Computed values

Formula	Space group	System	Theory	Remark	Result
monoclinic Al$_{4}$GeO$_{8}$	C2/m	Cr substitutional on Al, Wyckoff site 4i, x = 0.46, y = 0, z = 0.29	r2SCAN with HSE06 band edges	-	full width at half maximum of the emission band at 300 K for electron capture at charge +1 0.86 eV
tetragonal LuTaO$_{4}$ (lutetium orthotantalate)	I4$_{1}$/a	Ta self-interstitial, at the allowed chemical potentials that minimize its formation energy	r2SCAN with HSE06 band edges	further charges may be stable; From another starting structure this defect rearranged the whole cell, so a lower form exists, its energies are upper limits, and its levels may be wrong	energy of formation for net charge -1 with the electron chemical potential at the VBM 10.39 eV